Calculated properties

An O atom (bonded to 2 Ga and 1 Zn; 2.96 Å from the defect) at an O vacancy with one H 2.8 Å away (charge -1; as H on metal; the missing O was bonded to 1 Ga and 2 Zn; the metals nearest to the vacant site are Zn at 1.5 Å, Ga at 1.6 Å, Zn at 1.9 Å, Zn at 3.2 Å and Zn at 3.5 Å) in a-GaZnO (Ga:Zn = 1:5) was studied in LAK on r2SCAN geometries (remark: such values missed their lab check; a learned potential made the glass; metals trap two of the electrons, and in HSE06 such forms are almost never as stable as charge +1), where its ¹⁷O NMR quadrupolar coupling parameter C_Q equals 4.96 MHz.
Within DFT-HSE06, a vacancy–H defect pair (V(O)–H(i)) in HfZrO4 in #7 (at an O site coordinated by 2 Hf and 1 Zr (mean distance 2.11 Å), magnetic moment 0 μB in charge state +3 and 1 μB in charge state +2) (remark: one charge is never the lowest (negative U); the pair isn't bound at some charges; such values missed their lab check) is found to have an emission bandwidth at 0 K for electron capture by a center of charge +3 of 0.48 eV.
Within DFT-HSE06, a Sn–H defect pair (Sn(Ga)–H(i)) in wurtzite GaN in #186 (total spin moment of 1 μB in the +1 charge state and 0 μB in the 0 charge state, with a metastable structure in the +1 charge state) (remark: one charge is never the lowest (negative U); such values missed their lab check) is found to have an emission bandwidth at 0 K for electron capture by a center of charge +1 of 0.57 eV.
The etch step (*N)SiF3 + H2S(g) → *NH + SiF3(SH)(g) (H2S breaking the last Si-N back bond; once the site has reacted with 2 HF; the site also has a dative bond) on (0001)-oriented β-Si3N4 covered by NH2 and NH species at respective areal densities of 6.0 and 6.0 per nm² (A_cell = 1.50 nm²) was studied in r2SCAN+rVV10 (remark: not checked against measurements; the reference surface relaxed to a lower form), where its reactant adsorption energy (negative if bound) equals -0.37 eV.
a Si DB with three O nearest neighbours near the Si(001)/SiO2 interface (model #2) (2.6 Å into the amorphous SiO2 from interface 1, total charge 0, reaction: Si• + NH3 → Si-NH2 + H) was studied in r2SCAN+rVV10 + transition-state theory with a kT/h prefactor (remark: one path at one site in one model; the bonds that change differ from those named; the released atom ends up bonded, not free; only one step of a longer route, starting from an intermediate; not checked against measurements), where its log10 of the ZPE-corrected reverse rate constant in s⁻¹ at 125 °C equals 1.1 and its log10 of the ZPE-corrected reverse rate constant in s⁻¹ at 400 °C equals 6.2.
An O atom (bonded to 3 In and 1 Zn; 3.19 Å from the defect) at an O vacancy holding two H (charge 0; as two H on metals; the missing O was bonded to 4 Zn; nearest metals Zn at 1.9 Å, Zn at 1.9 Å, Zn at 1.9 Å, Zn at 2.2 Å and Ga at 3.5 Å) in amorphous In-Ga-Zn-O (In:Ga:Zn = 5:1:6) was studied in LAK on r2SCAN geometries (remark: such values missed their lab check; a learned potential made the glass; the sign means little, as η is near 1), where its ¹⁷O NMR quadrupolar coupling parameter C_Q equals 1.78 MHz.
An O vacancy (charge +2; 0.5 Å into the amorphous HfO2 from the interface; nearest its centre are O at 1.3 Å, Hf at 1.7 Å and O at 1.9 Å) in a stack of a-HfO2/a-Al2O3 stack was studied in PBEsol on HSE06 geometries (remark: atoms' shifts narrowly missed their lab check; one small model of the interface; includes a wider rearrangement of the stack; atoms move off their sites), where its initial-state Al 2p binding energy shift due to the defect, for a single atom 2.7 Å from the defect centre equals 0.17 eV, its defect-induced initial-state O 1s binding-energy shift for one atom 2.8 Å from the defect center (lower-valued of 2 site types at that distance) equals -0.69 eV, its defect-induced chemical shift of the oxygen 1s binding energy (initial state, one atom, higher-valued of 2 environments at 2.8 Å from the defect centre) equals 0.41 eV, its initial-state O 1s binding energy shift due to the defect, for a single atom 2.9 Å from the defect centre equals 0.06 eV, its initial-state O 1s binding energy shift due to the defect, for a single atom 3.0 Å from the defect centre equals 0.26 eV and its initial-state Hf 4f binding energy shift due to the defect, for a single atom 3.0 Å from the defect centre equals 0.08 eV.
Within G0W0 from r2SCAN + r2SCAN relaxation energies, Re on the Ce site (Re(Ce)) in fluorite CeO2 (remark: spin-orbit coupling matters here, and is left out; less sure for a partly filled d or f shell; r2SCAN misplaces the host's 4f levels; the host's gap may be too narrow; not converged with the cell's size; not checked against measurements) is found to have a (3+/2+) triple donor level above the valence band of 2.26 eV.
the reaction Rh(acac)(cod)* + O* → Rh(cod)* + CH3C(O)2CHC(CH3)O* on Rh(211) precovered with 7.9 O per nm² (1.78 nm² cell, acac: acetylacetonate, cod: 1,5-cyclooctadiene) was studied in r2SCAN+rVV10//rev-vdW-DF2 (remark: the same calculation in rev-vdW-DF2 missed its lab check on clean surfaces' barriers; the surface itself rearranges; the layer rearranges into a higher form than its reference, and a lower one may exist; only an estimate, as no saddle converged; the slab's lower magnetic state isn't used), where its barrier height from the separately adsorbed reactants equals 1.28 eV.
zinc-blende SiC (3C, F-43m) with 6.25% Be substitution on the Si sublattice (3.0×10²¹ dopants/cm³) (neutral dopants in a periodic supercell, lattice constants fixed at the undoped r2SCAN values, -43m site symmetry, without SOC) was studied in LAK on r2SCAN geometries (remark: not checked against measurements; another form is close in energy, and other methods may prefer it; one dopant per cell can't show mixed charge states), where its number of delocalised holes introduced per dopant equals 2.
gaseous MgCp(CF3) (name: (cyclopentadienyl)(trifluoromethyl)magnesium) was studied in binary-encounter-Bethe (BEB) theory on G0W0 levels//ωB97X-D3(BJ) (remark: not checked against measurements), where its Maxwell-averaged electron ionisation rate coefficient ⟨σv⟩ at T_e = 2 eV equals 4.5e-16 m³/s, its Maxwell-averaged electron ionisation rate coefficient ⟨σv⟩ at T_e = 3 eV equals 3.5e-15 m³/s, its Maxwell-averaged electron ionisation rate coefficient ⟨σv⟩ at T_e = 5 eV equals 2.2e-14 m³/s and its Maxwell-averaged electron ionisation rate coefficient ⟨σv⟩ at T_e = 10 eV equals 1.2e-13 m³/s.
An O atom (neighbours Ga at 1.88 Å (which has 4 O), Zn at 1.97 Å (4 O), Zn at 2.02 Å (4 O), Zn at 2.42 Å (5 O)) in a-GaZnO (Ga:Zn = 1:2) (non-defective cell, melt-quench realization 7, spectrum broadened by 1 eV, photon energies calibrated using the experimental ZnO peak) was studied in r2SCAN with half a core hole (remark: not checked against measurements; a learned potential made the glass), where its σ_peak (O K-edge absorption, 1st of 4 peaks) equals 1.01 Mb, its oxygen K-edge photoabsorption cross section at peak 2 of 4 equals 1.06 Mb, its O K-edge XANES peak cross-section (peak 3 of 4) equals 0.77 Mb and its peak absorption cross section σ_peak at the oxygen K edge (4th peak out of 4) equals 0.59 Mb.